Computed values

4H-SiC (P6_3mc), substitutional Mg on the C site, 4H structure, magnesium shifted off the quasicubic carbon site to an interstitial-like position next to the vacancy, 1×10²⁰ defects per cm³ in the +4 charge state, ignoring scattering by free carriers by PBEsol (partly with r2SCAN force constants) + T-matrix and Boltzmann transport (remark: the same calculation in r2SCAN missed its lab check on dopants that give free carriers; from a small supercell, whose images affect the defect strongly; rough, as an atom is too loosely held to be harmonic) -> mean phonon-defect scattering rate τ⁻¹ at 2 THz from the mass perturbation VM alone 0.016 ns⁻¹, mean phonon-defect scattering rate τ⁻¹ at 3 THz from the mass perturbation VM alone 0.086 ns⁻¹, mean phonon-defect scattering rate τ⁻¹ at 4 THz from the mass perturbation VM alone 0.30 ns⁻¹, mean phonon-defect scattering rate τ⁻¹ at 6 THz from the mass perturbation VM alone 2.2 ns⁻¹, mean phonon-defect scattering rate τ⁻¹ at 8 THz from the mass perturbation VM alone 11 ns⁻¹, mean phonon-defect scattering rate τ⁻¹ at 12 THz from the mass perturbation VM alone 7.1 ns⁻¹